Simulation summary

crystal, system, theory, remark, isotropic ⁷³Ge hyperfine constant [MHz], anisotropic ⁷³Ge hyperfine coupling constant b (A∥ = a + 2b) [MHz]
Ge, "iron at an interstitial site, at the measured lattice, charge +1, spin 3/2, about C3v symmetry, nucleus: Ge with 4 Ge at 2.43 to 2.49 Å and 1 Fe at 2.57 Å, 2.57 Å from the atom with the most spin", PBEsol on HSE06 geometries, the isotropic part lacks core polarization, 0.39, 0.40